compound; space group; system; functional; result; experiment
GeSi3; P-4m2; -; r²SCAN; V/N 20.7 A^3/atom; -
WReS3Te; P3m1; -; rev-vdW-DF2; heat of formation -0.41 eV atom⁻¹; -
NiPtFe; P3m1; ε_biax = +1% in the (0001) plane; PBEsol; "electronic DOS in a window of about ±0.2 eV centered on the Fermi energy 0.873 states/eV per atom; average band velocity magnitude at EF 3.969 10⁵ m/s; DOS spin polarization near EF -58.77 %; max. atomic spin moment ms 2.826 μ_B; E(ε) − E(0) 3.182 meV/atom; mean in-plane stress σ∥ (positive = tensile) 4.584 GPa"; -
NiAs-type CrAs; -; -; LDA; net spin moment 1.08 μB/atom; CrAs (zincblende, F-43m): saturation moment per atom 1.5 μB (film, 300 K, epitaxial on GaAs(001), field in plane, SQUID magnetometry)